When AuPdSrAs2 (space group P4/nmm) is calculated with r2SCAN meta-GGA, the states at Fermi level with spin-orbit coupling is 0.27 per eV per atom.

When Ga3Ir2Sc3 (space group P-62m) is calculated with r2SCAN meta-GGA, the mean Bader charge (Sc) is 1.58 e, the mean Bader charge (Ir) is -1.81 e and the mean Bader charge (Ga) is -0.37 e.

We ran r²SCAN+U on CoNaCl4 (space group P-1) and found that its volume is 24 Å³ per atom.

We ran HSE06 hybrid DFT on AuLi3Se2 (space group Ibam) and found that its calculated least direct gap is 3.04 eV, its calculated band gap with spin-orbit coupling is 2.72 eV and its calculated least direct gap with spin-orbit coupling is 2.83 eV.

We ran r²SCAN+U+rVV10 shifted to the HSE06 gap on CoC2O4·2H2O (space group C2/c) and found that its refractive index at long wavelengths is 1.64, its electronic permittivity is 2.70, its refractive index at 589 nm is 1.67, its birefringence at long wavelengths is 0.284, its birefringence at 589 nm is 0.307 and its Abbe number is 42.

We ran r²SCAN+U+rVV10 on InMnPbBr5 (space group C2/c) and found that its mean Bader basin volume (Pb) is 25.5 Å³, its mean Bader basin volume (Mn) is 15.3 Å³, its mean Bader basin volume (In) is 33.7 Å³ and its mean Bader basin volume (Br) is 41.1 Å³.

We ran r2SCAN meta-GGA on PbSe2O5 (space group P21/c) and found that its formation energy is -1.0 eV per atom.

We ran r²SCAN+rVV10 on C11H9N3O2 (space group P2_1) and found that its electron density of states mass is 15 m_e, its effective density of conduction states at 300 K is 1.5e+21 per cm³, its distance to the next conduction band is 0.00 eV, its hole mass is 4.8 m_e, its hole density of states mass is 6.9 m_e and its effective density of valence states at 300 K is 4.6e+20 per cm³.

We ran r2SCAN meta-GGA on Ga3PdY (space group I-4m2) (remark: metallic, and in good metals electrons carry most of the heat) and found that its bulk over shear modulus is 2.68, its longitudinal sound speed is 4.56 km/s, its transverse sound speed is 2.28 km/s, its mean sound speed is 2.55 km/s, its Debye temperature is 289 K and its minimum lattice thermal conductivity is 0.73 W/(m K).

We ran r²SCAN+rVV10 on CoTeSe (space group P3m1) and found that its field gradient Vzz (Co) is 1.85 ×10²¹ V/m², its field gradient's asymmetry (Co) is 0.00, its quadrupole coupling size (Co) is 18.8 MHz, its highest NQR line (Co) is 4.02 MHz, its field gradient Vzz (Te) is -7.93 ×10²¹ V/m² and its field gradient's asymmetry (Te) is 0.00.

When YCu2InO4 (space group P-3m1) is calculated with r2SCAN meta-GGA, the electron mass (in the ab plane) is 0.42 m_e and the electron mass (along c) is 1.4 m_e.

When Na3VOS3 (space group Cmc21) is calculated with HSE06 hybrid DFT, the calculated band gap is 2.9 eV.